First-principles data

PBEsol run on Mo2Na8N4SO3 (P1, triclinic) finished: mean electron mass = 0.89 electron masses
r2SCAN+D3(BJ) run on TiLa3O4Cl5 (Pnma, orthorhombic), -2% biaxial strain in the (100) plane finished: mean electron mass = 2.25 electron masses
HLE17 run on Nb2Re2S7Te (Pm), +0.5% uniaxial strain along [010] finished: mean electron mass = 6.57 electron masses
PBEsol run on copper silicofluoride (P-1, triclinic), on the lattice of CuGeF6 (remark: doubtful: the gap is so narrow that the bands may be inverted) finished: mean electron mass = 7.47 electron masses
HSE06+D3(BJ) run on GeH3BCl5NSi (P21/m, monoclinic), at 1 GPa finished: mean electron mass = 2.29 electron masses
PBEsol run on MgPb3S4 (C2/m), +2% biaxial strain in the (001) plane, other dimensions held finished: mean electron mass = 0.25 electron masses
HISS run on C4H5N3O5 (P-1, triclinic), at 3 GPa finished: mean electron mass = 3.65 electron masses
SCAN run on ruthenium tetraoxide (C2/c, monoclinic), at 3 GPa finished: mean electron mass = 2.36 electron masses
LDA run on SnCdNaKS4 (I-4, tetragonal) finished: mean electron mass = 0.28 electron masses
WC run on Zr3TiO8 (P-43m) (remark: doubtful) finished: mean electron mass = 2.45 electron masses
PBEsol run on Cd6BeS7 (R3m, rhombohedral) finished: mean electron mass = 0.14 electron masses
r²SCAN run on Rb3SbF6 (R3, rhombohedral), -2% biaxial strain in the (0001) plane finished: mean electron mass = 1.88 electron masses